Compound, Case, Theory, Remark, Lowest principal elastic dipole moment at charge +1 and E_F = E_v (positive sign: defect expands the lattice) [eV], Second-largest principal value of the elastic dipole tensor P_ij at q = +1 with the Fermi level at the valence band edge (positive sign for expansion) [eV], Largest principal value of the elastic dipole tensor in charge state +1 with the Fermi level at the VBM (positive for lattice expansion) [eV]
monoclinic hafnium oxide, "H_i-La_Hf pair, most stable configuration of each charge state", r²SCAN, the supercell may bias an open shell's anisotropy; not checked against measurements, 10.9, 19.3, 29.2